DFT results

Nb₂O₅ (niobium pentoxide) in Cmmm, #65, +0.8% [100] uniaxial strain by PBEsol => distance from oxygen to the furthest atom in its first coordination sphere 2.203 Å, mean strain normal to the load axis -0.235 %
β-yttrium disilicate in C2/m, #12, +0.75% biaxial strain parallel to (100) by PBEsol => distance from oxygen to the furthest atom in its first coordination sphere 1.646 Å, (100) out-of-plane strain -0.648 %
Pb₃Zr₂TiO₉ (lead zirconium titanium oxide) in Pm, #6, +2% biaxial strain parallel to (001) by PBEsol => distance from oxygen to the furthest atom in its first coordination sphere 2.334 Å, (001) out-of-plane strain -1.856 %
MgZn3O4 in Cm, +1.5% biaxial strain in the (001) plane by PBE => distance from oxygen to the furthest atom in its first coordination sphere 2.028 Å, (001) out-of-plane strain -1.656 %
ordered Sn₀.₂₅Ge₀.₅Si₀.₂₅O₂ in P1̄, #2, +1% biaxial strain parallel to (001) by PBEsol => distance from oxygen to the furthest atom in its first coordination sphere 2.072 Å, (001) out-of-plane strain -0.672 %
TiSiO₄ (titanium orthosilicate) in Cmmm, #65 by PBE => distance from oxygen to the furthest atom in its first coordination sphere 2.020 Å
Ta2O5 in Pmmn, -2.25% uniaxial strain along [010] by PBE => distance from oxygen to the furthest atom in its first coordination sphere 2.176 Å, mean strain normal to the load axis 0.783 %
ordered Ga₁.₅Al₀.₅O₃ in Cm, #8, -0.75% [001] uniaxial strain by PBE => distance from oxygen to the furthest atom in its first coordination sphere 2.094 Å, mean strain normal to the load axis 0.228 %
Ba₂ScTaO₆ (barium scandium tantalum oxide) in Pmm2, #25 by PBEsol => distance from oxygen to the furthest atom in its first coordination sphere 2.189 Å
Nb3WO8 in Cmmm, +0.75% biaxial strain in the (100) plane by r2SCAN => distance from oxygen to the furthest atom in its first coordination sphere 2.112 Å, (100) out-of-plane strain -0.269 %
NbMoO₅ (niobium molybdenum oxide) in Amm2, #38, pressurized to 4 GPa by PBE => distance from oxygen to the furthest atom in its first coordination sphere 2.082 Å, dilatation ΔV/V -2.127 %
monoclinic hafnium oxide in P2₁/c, #14, -2.25% biaxial strain parallel to (001) by r2SCAN => distance from oxygen to the furthest atom in its first coordination sphere 2.270 Å, (001) out-of-plane strain 2.330 %